Calculated properties

Task: estimate the r2SCAN+rVV10 result for RuCp2 adsorbed on bare NiSi(010), in the setting Pnma, whose b is the shortest axis (molecular adsorbate, areal density 0.89 nm⁻²) (remark: partly dissociated, with a bond stretched by over 18%; the thin slab distorts; the surface is metastable, as it has a lower form).
Answer: maximum adsorption-induced C–H bond length change 0.066 angstrom